DFT-LDA gives a neutral As vacancy (site 4 of 4) in InGa6As4Sb3 (space group P1) (28-atom cell, from the pure elements) (remark: doubtful: it includes the strain energy of another functional's geometry) a formation energy of 2.5 eV.
HSE06+D3(BJ) gives neutral Sn_Hf (site 1 of 4) in SnHf4Se9Te (space group Cm) (30-atom cell, from the pure elements) (remark: doubtful: it includes the strain energy of another functional's geometry) a formation energy of 3.7 eV.
r2SCAN meta-GGA gives neutral Va_Rh in Rh2LaB2N (space group I4/mmm) (30-atom cell, from the pure elements) a formation energy of 2.9 eV.
SevenNet-l3i5 (machine-learned potential) gives a neutral Ru interstitial in CsRu2As2 (space group I4/mmm) (25-atom cell, from the pure elements) a formation energy of 2.1 eV.
DFT-LDA gives neutral O_i in Ga9ZrSc2 (space group P4/mmm) (24-atom cell, from the pure elements) (remark: doubtful: it includes the strain energy of another functional's geometry) a formation energy of -2.6 eV.
r2SCAN meta-GGA predicts that neutral Va_Pd (site 1 of 2) in Pd6PtCr (space group P4/mmm) (32-atom cell, from the pure elements) has a formation energy of 1.3 eV.
HSE06+D3(BJ) predicts that neutral Va_Cl (site 2 of 3) in TiN3Cl3 (space group P-1) (28-atom cell, from the pure elements) (remark: doubtful: it includes the strain energy of another functional's geometry) has a formation energy of 2.0 eV.
r2SCAN+SOC gives neutral Va_Ge (site 4 of 10) in Ge10Si5C (space group P1) (32-atom cell, from the pure elements) (remark: doubtful: it includes the strain energy of another functional's geometry) a formation energy of 2.2 eV.
PET-OMat-S (machine-learned potential) predicts that neutral Se_Te (next to 3 Pt) in Pt2ZrSe4Te2 (space group P3m1) (36-atom cell, from the pure elements) (remark: doubtful: it includes the strain energy of another functional's geometry) has a formation energy of -0.1 eV.
r2SCAN meta-GGA gives neutral Va_Ba (14-fold site) in AuBa3 (space group Cmcm) (24-atom cell, Au-rich) a formation energy of 0.8 eV.
rMS-RPBEl predicts that neutral Va_Ge in Zn2Ca2SiGe (space group P-6m2) (24-atom cell, from the pure elements) (remark: doubtful: it includes the strain energy of another functional's geometry) has a formation energy of 2.1 eV.
SCAN+rVV10 gives neutral Hf_Pt in SnPtHf6 (space group Pm-3) (32-atom cell, from the pure elements) (remark: doubtful: it includes the strain energy of another functional's geometry) a formation energy of 3.7 eV.
DFT (PBEsol) predicts that neutral Va_In (site 1 of 3) in Ga5In3As8 (space group Pm) (32-atom cell, from the pure elements) (remark: doubtful) has a formation energy of 2.9 eV.
r2SCAN+SOC predicts that neutral Va_Ta in Ta3ZrCa3N8 (space group R-3m) (30-atom cell, from the pure elements) (remark: doubtful: it includes the strain energy of another functional's geometry) has a formation energy of 10.0 eV.
HSE06 hybrid DFT predicts that neutral Va_Al (site 1 of 5) in Al7InPAs7 (space group Cm) (32-atom cell, from the pure elements) (remark: doubtful: it includes the strain energy of another functional's geometry) has a formation energy of 4.7 eV.
DFT (PBEsol) gives a neutral Ta vacancy in Hf3TaN4 (space group Pmm2) (32-atom cell, from the pure elements) a formation energy of 2.5 eV.
vdW-DF-C09 gives neutral Cl_i in LiRbCl2 (space group P4/nmm) (32-atom cell, from the pure elements) (remark: doubtful: it includes the strain energy of another functional's geometry) a formation energy of 0.5 eV.
r2SCAN meta-GGA predicts that a neutral Rh-on-Cu antisite (site 4 of 4) in RhPt2Cu8 (space group C2/m) (33-atom cell, from the pure elements) has a formation energy of 0.3 eV.
MACE-MPA-0 (machine-learned potential) gives neutral Va_Br (next to 3 V) in a sheet of CdV2Br6 (27-atom cell, from the pure elements) (remark: not the ground state) a formation energy of 3.4 eV.
DFT (PBEsol) gives neutral H_i in Pd3Pt (space group I4/mmm) (32-atom cell, Pd-rich) a formation energy of -0.1 eV.
DFT (PBEsol) gives neutral Si_Te in Na2SiTeO6 (space group R3) (40-atom cell, from the pure elements) a formation energy of -0.9 eV.
vdW-DF-cx predicts that neutral Va_Si in Cu2BaSi (space group R-3m) (32-atom cell, from the pure elements) (remark: doubtful: it includes the strain energy of another functional's geometry) has a formation energy of 2.7 eV.
HSE06 hybrid DFT predicts that neutral In_Ga (site 2 of 3) in Ga3In3As4Sb2 (space group Pm) (24-atom cell, from the pure elements) (remark: doubtful: it includes the strain energy of another functional's geometry) has a formation energy of 0.1 eV.
HSE06 hybrid DFT gives neutral Se_Ag in Ag2ThRb2Se4 (space group C2/m) (27-atom cell, from the pure elements) (remark: doubtful: it includes the strain energy of another functional's geometry) a formation energy of 1.7 eV.
r2SCAN+D3(BJ) gives neutral Va_Zn (site 2 of 3) in Zn3Cd3S2Se4 (space group Pm) (24-atom cell, from the pure elements) a formation energy of 3.8 eV.
vdW-DF2 gives a neutral B interstitial in Sr2Pd2Zn3 (space group C2/m) (28-atom cell, from the pure elements) (remark: doubtful: it includes the strain energy of another functional's geometry) a formation energy of 2.2 eV.
DFT (PBEsol) gives neutral S_Mn (6-fold site) in Mn3Y3S8 (space group R-3m) (28-atom cell, from the pure elements) (remark: not the ground state) a formation energy of 3.0 eV.
vdW-DF3-opt2 predicts that a neutral H interstitial in Ti5In2 (space group C2/m) (28-atom cell, Ti-rich) (remark: doubtful: it includes the strain energy of another functional's geometry) has a formation energy of -0.9 eV.
rVV10 gives neutral Va_Se (3-fold site) in Sb10Se3 (space group R-3m) (52-atom cell, Sb-rich) a formation energy of 1.4 eV.
DFT (PBEsol) predicts that neutral Al_i in AlPd2Sc4 (space group R-3m) (28-atom cell, from the pure elements) has a formation energy of -1.1 eV.
rev-vdW-DF2 gives neutral Va_Mg in Rh2MgSi (space group Cmcm) (24-atom cell, from the pure elements) (remark: doubtful: it includes the strain energy of another functional's geometry) a formation energy of 2.7 eV.
PET-MAD-S 1.6 (machine-learned potential) predicts that neutral Va_N (next to 1 Nb and 5 Ti) in NbTi4HfN6 (space group Pm) (24-atom cell, from the pure elements) has a formation energy of 2.5 eV.